formula; space group; method; magnetic moment [μB per atom]
Ge5Te2; P-4m2, tetragonal; r2SCAN+D4; 0.00